Calculated properties

According to PW91, BiCu [P6_3/mmc] has a density of states N(E) averaged over approximately EF ± 0.2 eV of 0.415 states/eV per atom and an average electron speed at the Fermi level of 8.614 10⁵ m/s.
At the SevenNet-l3i5 (machine-learned potential) level, Ta2VSi6 [C222] (-1.5% biaxial strain in the (001) plane) shows a strain-induced change in total energy of 5.340 meV atom⁻¹ and a mean in-plane stress (negative in compression) of -4.086 GPa.